Simulation summary

Li4SrAs2 (R-3m), (11-20) surface, 10.9 Å film
functional: PET-OMAD-S+D3(BJ) (machine-learned potential)
surface energy: 1.2 J/m²

Nb1 Si1 Y1 (P4/nmm, #129)
functional: PET-OMat-S (machine-learned potential)
lowest optical phonon at the zone centre (negative if imaginary): 122.5 cm⁻¹

Cd2 Pb1 Se1 Te2(010) surface (Cm, #8), 4.5 Å thin film
functional: r2SCAN
electron affinity: 3.3 eV

Rh3In (I4/mmm), Ni substituting for Rh (site 2 of 2), 16.7% Ni
functional: PBEsol
density of states within about 0.4 eV of the Fermi level: 1.108 states/eV per atom
spin polarisation near the Fermi level: 0.42 %
net spin moment of the cell: 0.609 μB
largest spin moment on one atom: 0.190 μB

Ag1 Mo4 Pt3 (Cmm2, #35), neutral N interstitial defect, 32-atom host supercell
functional: r2SCAN
density of states within about 0.4 eV of the Fermi level: 0.594 states/eV per atom

monocalcium aluminate (CaAl2O4) (P2_1/m, #11)
functional: HSE06
onset of strong absorption (10 per μm): 7.607 eV
reflectance at 589 nm: 6.608 %
refractive index at 589 nm: 1.692
extinction coefficient at 589 nm: 0.000
refractive index at 193 nm: 1.875
extinction coefficient at 193 nm: 0.000
observed: CaAl2O4 (P21/c): refractive index = 1.643 (at 589 nm)

UAu2Sn (R-3m), Ni substituting for Au, 1 in 16
functional: PBEsol
density of states within about 0.4 eV of the Fermi level: 1.679 states/eV per atom
spin polarisation near the Fermi level: 0.43 %
net spin moment of the cell: 0.103 μB
largest spin moment on one atom: 2.071 μB

Ag1 Ca2 Ge3 Zn4 (P-4m2, #115), neutral vacancy on the Ca sublattice, 30-atom host supercell, chemical potentials taken from the elemental phases
functional: MACE-MPA-0 (machine-learned potential)
formation energy: 2.5 eV